{"formula": "O vacancy near the amorphous HfO₂/amorphous InGa₃Zn₂O₈ interface", "case": "0.7 Å into the amorphous InGa3Zn2O8 from interface 2", "xc": "HISS", "remark": "one site in one model; shallow levels aren't counted; a lower structure may be missing", "stable charge across the gap of amorphous InGa3Zn2O8 [e]": 2}
{"formula": "Sn on Ga's site near the interface of amorphous Al2O3 on amorphous InGa3Zn2O8", "case": "6.3 Å into the amorphous InGa3Zn2O8 from interface 1", "xc": "DFT-HSE06", "remark": "one site in one model; shallow levels aren't counted", "stable charge across the gap of amorphous InGa3Zn2O8 [e]": 1}